When the reaction SiH3Cl* → SiH3* + Cl* on Si-terminated NbSi2(10-12) precovered with 5.2 I per nm² (1.53 nm² cell) is calculated with r2SCAN+rVV10//rev-vdW-DF2 (remark: not checked against measurements; the layer rearranges into a higher form than its reference, and a lower one may exist; an adsorbed state may be short-lived), the ΔE_rxn (species adsorbed separately) is -0.74 eV.
When Ti in an interstitial position (Ti_i) in 4H-SiC (4H polytype, charge +4, atom: Ti with 6 C at 1.97 to 2.44 Å and 6 Si at 2.33 to 2.48 Å, part of the defect) is calculated with r2SCAN meta-GGA, the ground-state partial charge on titanium from Bader analysis is 1.54 e.
When Zr on Ga's site in zinc-blende GaAs (F-43m) (in its lowest form at each charge) is calculated with HSE06 hybrid DFT, the ΔE^f (q = 0, hydrostatic, ΔV/V0 = -1.5%) is 95 meV, the ΔE^f (q = 0, hydrostatic, ΔV/V0 = +1.5%) is -91 meV, the strain-induced change in formation energy of the defect in charge state 0, most favourable orientation, (001) biaxial strain of -2% is 70 meV, the strain-induced change in formation energy of the defect in charge state 0, most favourable orientation, (001) biaxial strain of +2% is -198 meV, the strain-induced shift in formation energy for the lowest-energy defect orientation, uniaxial stress along [110], -1% strain, q = 0 is 18 meV and the strain-induced shift in formation energy for the lowest-energy defect orientation, uniaxial stress along [110], +1% strain, q = 0 is -45 meV.
We ran rev-vdW-DF2 on CH3CHOH adsorbed on Ru(0001) precovered with 5.9 CH3 per nm² (1.02 nm² cell) and found that its minimum adsorbate–surface C–Ru distance is 2.16 Å, its minimum adsorbate–surface O–Ru distance is 2.21 Å, its maximum C-H bond length within the adsorbate is 1.11 Å, its C–C bond length in the adsorbate is 1.52 Å, its d(C–O) in the adsorbate is 1.50 Å and its d(O–H) in the adsorbate is 0.98 Å.
When an O atom (bonded to 2 Si at 1.62 to 1.69 Å with an angle of 154°; 2.2 Å from the defect's centre; 1.9 Å into the Si from the interface) at a Si vacancy (charge -1; spin moment 1 μB; 2.1 Å into the Si from the interface) in a stack of SiO2/Si(001) stack under +1.5% biaxial strain (tensile) is calculated with HSE06 hybrid DFT (remark: one small model of the interface; atoms move off their sites), the ground-state IAO charge of O is -0.90 e.
We ran r2SCAN meta-GGA on an In atom (with a share of the trapped electrons; neighbours O at 2.12, 2.23, 2.36 and 2.37 Å; nearest metal Zn at 2.66 Å; 3.88 Å from the defect) at an O vacancy with one H 6.0 Å away (charge -1; as H on metal; the missing O was bonded to 1 In and 2 Ga; the metals nearest to the vacant site are In at 2.0 Å, Zn at 2.3 Å, Ga at 2.5 Å, Ga at 3.0 Å and In at 3.1 Å) in amorphous 2:3:1 indium-gallium-zinc oxide (remark: a learned potential made the glass; it may ionize in a larger cell; metals trap two of the electrons, and in HSE06 such forms are almost never as stable as charge +1) and found that its increase in s-electron count within the atomic sphere relative to the same atom without the defect is 0.24.
When the reaction CH3OH* → CH3* + OH* on Rh(111) precovered with 2.5 Me-amd per nm² (1.57 nm² cell, Me-amd: N,N'-dimethylacetamidinate) is calculated with RPBE//rev-vdW-DF2 (remark: the barrier may be too high, as the path starts above the reactants' lowest state), the reaction barrier measured from the adsorbed reactant is 2.34 eV, the reverse activation barrier from the separately adsorbed products is 1.85 eV and the transition-state energy relative to the gas-phase reactant is 2.30 eV.
When He in an interstitial position (He_i) in AlTi (P4/mmm) (a further low-energy site, He surrounded by 2 Ti and 2 Al, offset 1.57 Å from the closest undisplaced Ti position) is calculated with RPBE on rescaled r2SCAN geometries (remark: not checked against measurements; run without spin, though r2SCAN would give the crystal moments), the energy above the r2SCAN ground-state configuration (He coordinated by 1 Ti and 4 Al, ZPE not included) is 0.11 eV.
When interstitial Cl in amorphous In-Ga oxide (In:Ga = 1:2) is calculated with HSE06 (relaxed in HSE06) (remark: a learned potential made the glass; not checked against measurements; a lower hop is often missed; one hop doesn't show how mobile it is), the site-to-site standard deviation of the lowest single-hop migration barrier of Cl in charge state -1 is 0.54 eV.
When Ge/Ti co-doped tetragonal Hf0.5Zr0.5O2 (P42/nmc) with 6.25% Ge and 6.25% Ti on the cation sites (cell and ions relaxed to zero stress, single Hf14Zr14Ge2Ti2O64 SQS cell) is calculated with HSE06 on r2SCAN+rVV10 geometries (remark: not checked against measurements), the theoretical electronic band gap (counting any defect levels) is 4.63 eV.
When an O atom (bonded to 3 Ga and 1 Zn; 2.79 Å from the defect) at an O vacancy holding one H (charge +1; as H on metal; the missing O was bonded to 3 Ga and 1 Zn; nearest metals Ga at 1.7 Å, Ga at 2.1 Å, Ga at 2.3 Å, Zn at 2.8 Å and Ga at 3.5 Å) in amorphous Ga-Zn-O with Ga:Zn = 5:1 is calculated with LAK on r2SCAN geometries (remark: such values missed their lab check; a learned potential made the glass), the oxygen-17 quadrupolar coupling C_Q is -2.40 MHz.
We ran r2SCAN+rVV10//rev-vdW-DF2 on the reaction Si2H6* → SiH3SiH2* + H* on Si-terminated tetragonal MoSi2(112) precovered with 7.3 O per nm² (1.24 nm² cell) (remark: not checked against measurements; the surface itself rearranges; the layer rearranges into a lower form than its reference; may include a further rebuilding of the surface) and found that its ΔE_rxn (species adsorbed separately) is -0.48 eV.